Crystal, Space group, Case, Theory, Remark, Result, observed
S1 Se1 Te2 Zn4, Cm, "ε = +1.6% along [001], all other strain components zero", GGA-PBEsol, -, "hole mass (harmonic mean over directions) 0.240 m_e; energy relative to the unstrained cell 1.573 meV/atom; uniaxial stress, positive in tension 1.464 GPa", -
Fe3Al, Fm-3m, -2% biaxial strain in the (111) plane, HSE, -, calculated band gap 0.00 eV, "unstrained Fe3Al (Fm-3m): band gap 0 eV (metallic, no gap)"
Co1 Ga2 Hf1, Cmcm, -, PET-OMat-S (machine-learned potential), -, shear modulus (Hill average) 61.65 GPa; Young's modulus (Hill average) 160.4 GPa; Poisson's ratio (Hill average) 0.301; longitudinal speed of sound in a polycrystal 4.609 km/s; transverse speed of sound in a polycrystal 2.458 km/s; elastic Debye temperature 329.1 K, -
ytterbium(II) chloride, Pnnm, lattice parameters set to YbBr₂ values, MACE-MPA-0 (machine-learned potential), doubtful, bulk modulus 11 GPa, -
cobalt metagermanate, R32, -, r²SCAN, -, shear modulus (Hill average) 82.25 GPa; Young's modulus (Hill average) 218.9 GPa; elastic constant C11 342.6 GPa; elastic constant C12 191.1 GPa; elastic constant C13 129.5 GPa; elastic constant C33 357.1 GPa, -
Se8 W2 Zr1, P-3m1, -, r2SCAN+rVV10, doubtful, mean electron effective mass 0.71 m_e, -
Ag2 Ba1 Ge2, I4/mmm, +2.4% uniaxial deformation along [100], MVS, -, calculated band gap 0.00 eV, -
Cd1 Cl4 Cu2, I-42m, lattice parameters set to Cu₂ZnCl₄ values, HSE, -, mean distance to the nearest neighbour 2.358 Å; mean distance from the Cd site to its 4 nearest neighbours 2.481 Å, -
Cu1 F1 S1 Sr1, P4/nmm, -1.2% uniaxial deformation along [001], r²SCAN, -, "median energy of the optical transitions 6.820 eV; energy relative to the unstrained cell 0.626 meV/atom; uniaxial stress, positive in tension -0.848 GPa", -
B20 manganese monosilicide, -, -1% biaxial strain parallel to (110), GGA-PBEsol, -, "density of states within about 0.2 eV of the Fermi level 0.712 states/eV per atom; spin polarisation near the Fermi level -29.72 %; largest spin moment on one atom 0.914 μB; energy relative to the unstrained cell 3.559 meV/atom; mean in-plane stress, positive in tension -4.926 GPa", "unstrained MnSi (B20, P213): ordered moment 0.4 μB (for Mn, approximate, low-temperature helical phase)"
RbPbRhF6, F-43m, at 6 GPa, DFT-LDA, -, calculated smallest direct gap 1.899 eV, -
Pb4 Se2 Sn1 Te3, R3m, -, rSCAN, doubtful: it includes the strain energy of another functional's geometry, formation energy -0.51 eV/atom, -